First-principles data

PtPd₉Sn₂ [P4/mmm], Si substituting for Sn (SiSn), sublattice concentration 1/8 by HSE06 → D(E) averaged from about 0.4 eV below to about 0.4 eV above E_F 0.504 states/eV per atom
CuAgO2 [I4122] by N12 → D(E) averaged from about 0.4 eV below to about 0.4 eV above E_F 0.531 states/eV per atom, excess enthalpy over a mechanical mixture of P42/mmc AgO and P42/mmc CuO 10.27 meV/atom
Mo₃Ru₂Ni [P-6m2], neutral vacancy on the Ru sublattice (VRu), calculated in a cell of 54 atoms by LDA → D(E) averaged from about 0.4 eV below to about 0.4 eV above E_F 0.935 states/eV per atom
Ni₅Cu₃In₄ [P2/m] by r²SCAN+rVV10 → D(E) averaged from about 0.4 eV below to about 0.4 eV above E_F 0.487 states/eV per atom
Mg₉Si₅ [P6₃/m], Sn substituting for Mg (SnMg) (4-fold site), sublattice concentration 1/18 by LDA → D(E) averaged from about 0.4 eV below to about 0.4 eV above E_F 0.223 states/eV per atom
hexagonal ditungsten trinitride, F substituting for N (FN) (6-fold site), x_F = 4.17% by HSE03 → D(E) averaged from about 0.4 eV below to about 0.4 eV above E_F 0.265 states/eV per atom
Ni₄AgIn [F-43m], Pd substituting for Ag (PdAg), sublattice concentration 1/4 by HSE06 (remark: not the ground state; doubtful) → D(E) averaged from about 0.4 eV below to about 0.4 eV above E_F 0.623 states/eV per atom
Sc₂CrPt₉ [P4/mmm], Ta substituting for Sc (TaSc), sublattice concentration 1/4 by r2SCAN → D(E) averaged from about 0.4 eV below to about 0.4 eV above E_F 0.731 states/eV per atom, electron spin polarization in an energy window around E_F 32.12 %, total spin moment m_s of the cell 5.979 μB, largest atomic spin magnetic moment 3.406 μB
RuRh₅Pd₂ [I4/mmm] by HSE06 → D(E) averaged from about 0.4 eV below to about 0.4 eV above E_F 0.965 states/eV per atom
AgTaS₃ [Cmcm], Au substituting for Ag (AuAg), sublattice concentration 1/6 by HSE12s (remark: doubtful: the average over energy may be far from the value at the Fermi level itself, and can even change the other way) → D(E) averaged from about 0.4 eV below to about 0.4 eV above E_F 0.011 states/eV per atom
Sc2PSb [P4/mmm] by mBEEF → D(E) averaged from about 0.4 eV below to about 0.4 eV above E_F 0.125 states/eV per atom
Sr₂Pt₄Al₃Si [C222], neutral Si-on-Al antisite (SiAl) (4-fold site), calculated in a cell of 30 atoms by r2SCAN → D(E) averaged from about 0.4 eV below to about 0.4 eV above E_F 0.471 states/eV per atom
ZrNi₃Zn₂ [P-3m1], In substituting for Zn (InZn) (next to 8 Ni), x_In = 25% by LDA → D(E) averaged from about 0.4 eV below to about 0.4 eV above E_F 0.627 states/eV per atom
NiAu₃ [P4/mmm] by r2SCAN (remark: doubtful: the average over energy may be far from the value at the Fermi level itself, and can even change the other way) → D(E) averaged from about 0.4 eV below to about 0.4 eV above E_F 0.869 states/eV per atom
Hf₂NbAl [Cmcm], neutral Nb-on-Hf antisite (NbHf), calculated in a cell of 32 atoms by HISS → D(E) averaged from about 0.4 eV below to about 0.4 eV above E_F 0.660 states/eV per atom
Sn12GaGe17C6 [Cm] by HSE06 → D(E) averaged from about 0.4 eV below to about 0.4 eV above E_F 0.068 states/eV per atom